Calculated properties

Compound & Symmetry & Theory & Remark & Magnetization M [μB per atom] \\
\hline
ZnSeO$_{3}$·H$_{2}$O & P2$_{1}$/c & r2SCAN & - & 0.00 \\
SbSe2 & C2/m & rev-vdW-DF2 & - & 0.00 \\
HgCuAgSiS$_{4}$ & Pc & r²SCAN+rVV10 & - & 0.00 \\
Hf5Ge3 & P63/mcm & PBEsol & - & 0.00 \\
kyawthuite (BiSbO$_{4}$) & - & r²SCANh & - & 0.00 \\
CuPO$_{3}$F & P$\bar{1}$ & r²SCAN+U+rVV10 & - & 0.00 \\
In$_{4}$Pd$_{2}$Sc & P4/mmm & r2SCAN & - & 0.00 \\
TiTaMo & C2/m & r2SCAN & - & 0.00 \\
Ni$_{4}$La$_{3}$As$_{4}$ & Immm & r2SCAN & - & 0.00 \\
ScBiTe$_{3}$ & R3m & HSE06 & - & 0.00 \\
Al$_{2}$SrAs$_{2}$O$_{7}$ & R32 & HSE06 & - & 0.00 \\
Y2(CN2)3 & R-3c & HSE06 & - & 0.00 \\
BiAsTe$_{3}$ & R3m & HSE06+D3 & - & 0.00 \\
AlGa$_{2}$Te$_{3}$ & C2/m & r²SCAN+rVV10 & - & 0.00 \\
wurtzite CoO & P63mc & r²SCAN+U & - & 0.00 \\
Tb₄PtZn₃ & P4/mmm & r2SCAN & 4f moments left out & 0.00 \\
B2 AlPd & - & r2SCAN & - & 0.00 \\
Ti2ZnN & Cmcm & r2SCAN & - & 0.00 \\
Li2MgH4 & Cmmm & r²SCAN+rVV10 & - & 0.00 \\
Pd$_{12}$Mn$_{3}$Hf & Im$\bar{3}$m & r2SCAN & - & 0.87 \\
Mg$_{4}$Ca$_{3}$SrSi$_{8}$O$_{24}$ & P2 & r²SCAN+rVV10 & - & 0.00 \\
YNiGe2 & Cmcm & r²SCAN+rVV10 & - & 0.00 \\
Ti$_{3}$Li$_{2}$O$_{6}$ & Fdd2 & r²SCAN+U & - & 0.18 \\
Al$_{2}$GeSe & I$\bar{4}$2d & HSE06 & - & 0.00 \\
Ru$_{3}$Ca$_{2}$O$_{8}$ & C2/m & r2SCAN & - & 0.00 \\
AgZrSc$_{2}$ & Fm$\bar{3}$m & r2SCAN & - & 0.80 \\
Fe$_{2}$SiO$_{4}$ & Pnma & r²SCAN+U & - & 0.00 \\
ZrSnO4 & P2/c & HSEsol & - & 0.00 \\
As$_{2}$S$_{5}$ & P2$_{1}$/c & r2SCAN & - & 0.00 \\
TiMnMg$_{2}$O$_{5}$ & Ima2 & r²SCAN+U & - & 0.00 \\
RuSr$_{3}$O$_{6}$ & P2$_{1}$/c & r2SCAN & the magnetic order is undecided & 0.20 \\
Al$_{4}$AuCeGe$_{2}$ & R$\bar{3}$m & r2SCAN & the magnetic order is undecided & 0.01 \\